DFT results

crystal & symmetry & case & measured & method & remark & result \\
\hline
Gd-doped wurtzite GaN with Gd on 16.7% of cation sites & - & (0001) thin film under +3% biaxial strain, one quasirandom Ga$_{40}$Gd$_{8}$N$_{48}$ supercell & - & r2SCAN+rVV10 & - & cell volume divided by the number of cation sites 25.59 Å³; ratio of the c to the a lattice parameter 1.519; mean u parameter 0.3919; (σ$_{xx}$ + σ$_{yy}$)/2 with z along the plane normal, tensile positive 9.0 GPa \\
polar orthorhombic (Pca21) HfO2 with Ce on 6.25% of the cation sites & - & (111) film at +2% biaxial strain, one quasi-random Hf30Ce2O64 cell & - & r2SCAN meta-GGA & not checked against measurements & ε$_{r}$^S (static, mean) 25.7; low-frequency dielectric constant along the growth direction at constant strain 23.9; one third of the trace of the optical dielectric tensor 4.84; κ along the long axis a (static, fixed strain) 21.4; ε$_{b}$ at fixed strain (static) 28.2; static dielectric constant along the polar c axis at fixed strain 27.4 \\
wurtzite GaN & - & Hg-on-Ga substitution & - & r2SCAN meta-GGA & - & minimum Hg–N interatomic distance in charge state 0 2.19 Å; Δr(Hg) from the lattice site, q = 0 0.09 Å; minimum Hg–N interatomic distance in charge state -1 2.22 Å; Δr(Hg) from the lattice site, q = -1 0.09 Å \\
amorphous In-Ga-Zn-O (In:Ga:Zn = 5:1:3) & - & O atom (bonded to 2 In and 1 Ga; 1.71 Å from the defect) at interstitial H (charge +1; as a hydroxyl; nearest metals Zn at 2.3 Å, Zn at 2.6 Å, In at 2.6 Å, In at 2.6 Å and Ga at 2.8 Å) & - & r2SCAN meta-GGA & such values missed their lab check; a learned potential made the glass & C_Q (e²qQ/h) of ¹⁷O 3.40 MHz; EFG tensor asymmetry 0.70 \\
Cu & Fm-3m & intrinsic stacking fault on (111), under 2% compressive biaxial strain in the plane & - & r2SCAN meta-GGA & not checked against measurements & planar fault energy 43.8 mJ/m² \\
N segregated to the coincidence interface between Mo(001) and TiN(001) & - & most stable interstitial site, 0.79 nm² per solute atom, 8:9 coincidence of surface unit cells, 45° in-plane rotation, strain in TiN of -0.7% and -0.7% & - & r2SCAN meta-GGA & not checked against measurements; an idealized interface, with no sites tried inside the TiN & solute segregation energy, referenced to an interstitial site in bulk Mo (negative values favour segregation) -1.90 eV \\
clean bixbyite In$_{2}$O$_{3}$(111) surface & - & adsorbed product of the step SiMe3(NMe2) → SiMe3* + NMe2*, surface coverage 0.56 nm⁻² & - & r2SCAN on r2SCAN+rVV10 geometries & the product may have lower forms & adsorption-induced vacuum level shift ΔE$_{vac}$ (relative to the surface without adsorbate) -0.50 eV \\
2H-S$_{2}$W & P6$_{3}$/mmc & pair made of a Cl-on-S substitution and a vacant S site, 2H polytype, at the measured lattice, charge -1, atom: W with 4 S at 2.37 to 2.39 Å and 1 Cl at 2.43 Å, 2.4 Å from the defect & - & HSE06 ΔSCF on r2SCAN geometries & such values missed their lab check, which had only other elements & W 4f core-level binding energy shift from the defect-free crystal -1.19 eV \\
Al$_{0.67}$Sc$_{0.33}$N in the zinc blende structure with magnesium occupying 6.25% of the cation sites and compensating vacancies at 2.08% of the nitrogen sites & - & zero pressure, one Al$_{29}$Sc$_{16}$Mg$_{3}$N$_{47}$ SQS & - & r2SCAN+rVV10 & - & effective coordination number of N 3.8; mean N bond length 1.952 Å \\
InGaZnO$_{4}$ (amorphous, bare surface) & - & C atom (bonded to H, O and 2 C) of intact adsorbed iPrOH, surface coverage 0.86 nm⁻² & - & PBEsol ΔSCF on r2SCAN+rVV10 geometries & its lab check passed, but had no case like this; one small patch, and a learned potential made the glass & C 1s XPS binding energy referred to the vacuum level of the surface before adsorption and calibrated to a single measured peak 292.54 eV \\
H⁺ release from C$_{2}$H$_{4}$O$_{2}$S forming C$_{2}$H$_{3}$O$_{2}$S⁻ in aqueous medium & - & ligand, in any protonation state: thioglycolate & - & ωB97M-V/SMD//B3LYP-D4 with 12 explicit outer waters plus a DLPNO-CCSD(T) correction found without them & the method's mean absolute error on like measurements is 1.0 log units & −log₁₀ K$_{a}$ (T = 25 °C) 5.3 \\
gas-phase ion-pair formation e⁻ + TiCl4(NMe3) → TiCl4⁻ + NMe3⁺ + e⁻ & - & - & - & ωB97M-V//ωB97X-D3(BJ) & not checked against measurements & thermodynamic threshold energy at 0 K 5.34 eV \\
reactant-complex minimum on the gas-phase potential energy surface for the oxidative addition RhCl(CO) + SiH$_{2}$Cl$_{2}$ → RhH(SiHCl$_{2}$)Cl(CO) & - & S = 1 & - & ωB97X-D3(BJ) & - & silicon–hydrogen distance for the bond that the reaction cleaves 1.46 Å; Mayer bond order (MBO) of the Si–H bond cleaved during the reaction 0.96; Rh–Si separation for the bond created by the reaction 3.22 Å; Mayer bond order of the Rh–Si bond formed in the reaction 0.03; Rh–H separation for the bond created by the reaction 3.74 Å; Mayer bond order of the Rh–H bond formed in the reaction 0.00 \\
reaction Ru(cymene)* → Ru* + cymene* on Ru(10-11) & - & cymene: p-cymene & - & RPBE//rev-vdW-DF2 & the path may rise further; only an estimate, as no saddle converged & forward barrier E$_{a}$,fwd, referenced to the adsorbed reactant 1.55 eV \\
rutile-phase TiO$_{2}$ containing 2 Y in place of Ti and 1 vacant O site per 8 formula units & - & most stable arrangement identified, unstressed, Imm2 (No. 44), ideal rutile frame with a ≤ b & - & PBEsol on r2SCAN+rVV10 geometries & not checked against measurements & mean Born dynamical charge of titanium in the a direction 5.16 e; average Born dynamical charge of Ti along b 5.16 e; mean titanium Born dynamical charge along c 5.91 e; mean Born dynamical charge of yttrium in the a direction 4.06 e; average Born dynamical charge of Y along b 4.06 e; mean yttrium Born dynamical charge along c 4.74 e \\
aqueous half-reaction [Cu(C6H4O2)(H2O)2] + e⁻ ⇌ [Cu(C6H5O2)(OH)]⁻ + H2O & - & ligand, in any protonation state: catecholate & - & ωB97M-V/C-PCM//B3LYP-D4 with no outer waters and a literature proton hydration energy & the same calculation in ωB97M-V/SMD missed its lab check; a ligand is largely a radical, so the oxidation state is only formal & standard reduction potential on the SHE scale 0.27 V \\
β-ZrF$_{4}$ (100) facet & - & ligand transfer F* + Al(CH3)3 → CH3* + AlF(CH3)2, which hands CH3 to a top Zr atom (originally bonded to 6 F), 1.54 nm² supercell & - & rev-vdW-DF2//r2SCAN+rVV10 & not checked against measurements & adsorption energy before reaction (negative if bound) -1.06 eV; overall reaction energy, separated reactants to separated products 0.29 eV; ΔE$_{rxn}$ (separated reactants → adsorbed products, before desorption) -1.31 eV; desorption energy of the volatile product 1.61 eV \\
otherwise H-covered 4H-SiC(000-1) with bilayer steps & - & reaction NH3(g) → NH2* + H* (dissociative adsorption; NH2 goes to the Si atom and H to the C atom) at an atom of a step's edge and a top atom bonded to it (bare Si and bare C), 2.62 nm² cell & - & ωB97M-V//r2SCAN+rVV10 & not checked against measurements & adsorption energy before reaction (negative if bound) -1.49 eV; reaction energy relative to the separated reactants -3.43 eV \\
splitting of CH$_{3}$NH$_{2}$* into co-products CH$_{3}$* and NH$_{2}$* on the (321) face of molybdenum & - & - & - & rev-vdW-DF2 & - & TS C···N distance (bond cleavage) 2.05 Å; modulus of the imaginary harmonic frequency of the transition structure on a rigid slab 500 1/cm; net charge on the adsorbate at the saddle point (Bader partitioning) -0.36 e; change in forward activation energy on including zero-point energy -0.21 eV \\
AlPt & P2$_{1}$3 & isolated 1.69 nm thick (111) slab, 24 atomic layers thick, inequivalent surfaces, Pt termination on top, cleaved 0.87 Å above the next Al plane, current in the [10$\bar{1}$] direction at 300 K & - & PBEsol on rescaled r2SCAN geometries & not checked against measurements & ballistic conductance per unit width for a Fermi level shift of -0.2 eV 4.42 G₀/nm; ballistic conductance per unit width for a Fermi level shift of -0.1 eV 5.13 G₀/nm; ballistic conductance per unit width for a Fermi level shift of +0.1 eV 4.01 G₀/nm; ballistic conductance per unit width for a Fermi level shift of +0.2 eV 3.77 G₀/nm \\
gaseous GeMe(OMe)2⁻ & - & singlet, anion of: dimethoxo(methyl)germanium & - & ωB97X-D3(BJ) & - & Ge(center)–C(ligand) distance 2.029 Å; Ge(center)–O(ligand) distance 1.889 Å; minimum C-Ge-O angle 92 °; largest ∠C–Ge–O 99 °; O-Ge-O bond angle 97 ° \\
free-standing (001) slab of polar orthorhombic (Pca21) Hf$_{0.5}$Zr$_{0.5}$O$_{2}$ with 6 cation layers & - & polar axis c, Hf and Zr in alternate planes, 1×2 cell, with 2 × (OH⁻ added on the positive face and H⁺ added on the negative face), doped with 1 Sr for Hf and 1 O vacancy per 53 Å² cell, dopants in the middle layers & - & one-shot HSE06 on r2SCAN+rVV10 orbitals and geometries & not checked against measurements; the doped film is only metastable; sensitive to the arrangement of H; the k-mesh can miss a band edge & ionisation energy E$_{I}$ on the P+ side 7.24 eV; VBM depth below the vacuum level of the negative polar face 6.70 eV; electron affinity (positive polarization face) 2.02 eV; electron affinity of the negative polar surface 1.47 eV; computed E$_{gap}$ (counting any surface states) 5.22 eV \\
W & Im$\bar{3}$m & ledge along [1$\bar{1}$1] on the (110)-oriented surface, W atom coordinated by 12 atoms within 3.28 Å, non-reconstructed (3 2 $\bar{1}$) vicinal with single-height steps separating terraces of width 6.4 Å & - & DFT (PBEsol) & - & displacement u$_{⊥}$ from the bulk lattice site (normal to the vicinal plane, positive outwards) 0.04 Å; average bond length change relative to bulk -0.5 %; mean energy of the filled d states (E$_{F}$ set to zero) -2.65 eV \\
amorphous indium gallium oxide with an atomic In:Ga ratio of 3:1 & - & O atom (bonded to 4 In; 2.97 Å from the defect) at an O vacancy holding one H (charge +1; as H on metal; the missing O was bonded to 2 In and 2 Ga; nearest metals Ga at 2.0 Å, In at 2.1 Å, Ga at 2.3 Å, In at 2.7 Å and Ga at 3.3 Å) & - & LAK on r2SCAN geometries & such values missed their lab check; a learned potential made the glass & C_Q (e²qQ/h) of ¹⁷O -1.36 MHz \\
amorphous In-Ga-Zn-O (In:Ga:Zn = 1:1:4) & - & In atom (with a share of the trapped electrons; neighbours O at 2.10, 2.11, 2.13 and 2.25 Å; nearest metal Zn at 2.63 Å; 2.04 Å from the defect) at an O vacancy holding one H (charge -1; as H on metal; the missing O was bonded to 1 In and 3 Zn; nearest metals Zn at 1.6 Å, Zn at 1.8 Å, In at 2.0 Å, Zn at 2.1 Å and Zn at 3.5 Å) & - & r2SCAN meta-GGA & such values missed their lab check, which had only other elements; a learned potential made the glass; it may ionize in a larger cell; metals trap two of the electrons, and in HSE06 such forms are almost never as stable as charge +1 & ¹¹⁵In quadrupolar coupling constant C_Q -123 MHz; EFG tensor asymmetry 0.84 \\
amorphous In-Ga-Zn oxide (In:Ga:Zn = 1:3:6) & - & Ga atom (bonded to 4 O; 3.75 Å from the defect) at an O vacancy (charge +2; the missing O was bonded to 2 In, 1 Ga and 1 Zn; nearest metals In at 2.0 Å, Zn at 2.2 Å, Ga at 2.3 Å, In at 2.7 Å and Zn at 3.3 Å) & - & r2SCAN meta-GGA & such values missed their lab check; a learned potential made the glass; includes a lasting rearrangement of the glass & gallium-71 quadrupolar coupling C_Q 13.4 MHz; EFG tensor asymmetry 0.56 \\
C on B's site beside C on N's site in free-standing monolayer h-BN & - & - & - & HSE06 hybrid DFT & such sites, shapes and spins missed their lab check & total spin magnetization for charge state +1 1 μ_B; total spin magnetization for charge state 0 0.0 μ_B; total spin magnetization for charge state -1 1 μ_B \\
adsorbed C$_{2}$H$_{5}$ on Rh(211) & - & - & - & r2SCAN+rVV10//rev-vdW-DF2 & the same calculation in rev-vdW-DF2 missed its lab check; the slab's lower magnetic state isn't used & ΔE$_{f}$ [CH$_{4}$(g)/H$_{2}$(g) reference] 0.56 eV \\
intrinsic stacking fault on (111) in a random diamond-cubic Si0.333Ge0.667 alloy & - & no segregation & - & HSE06 on r2SCAN geometries & the same calculation in r2SCAN missed its lab check & fault energy γ 59.4 mJ/m² \\
Ca$_{2}$O$_{4}$Sn & Pbca & - & Ca2O4Sn (Pbam): band gap 5.05 eV & DFT (PBEsol) & this method missed its lab check & computed E$_{gap}$ 3.07 eV \\
bare NiAl(110) & - & C atom (bonded to 3 H and C) of intact adsorbed HNEtMe, coverage 1.08 per nm² & - & r2SCAN+rVV10 & - & C–H bond length 1.09 Å; C–C bond length 1.52 Å; vertical offset Δz from the highest non-H atom of the pre-adsorption surface 4.4 Å \\
a-SiO$_{2}$ (4.1 OH/nm²) & - & etch step (*O)SiF3 + COF2(g) → *OCOF + SiF4(g) (COF2 breaking the last Si-O back bond; once the site has reacted with 2 HF), at the silicon atom originally bound to fluorine at 1.56, 1.57 and 1.57 Å and to oxygen at 1.60 Å, with the 1.60 Å bond being cleaved, 1.45 nm² slab model & - & r2SCAN+rVV10 & one patch of a glass that a learned potential made; one site of one small amorphous model; the surface is metastable, as it has a lower form & equilibrium length of the product's new O-C bond 1.30 Å \\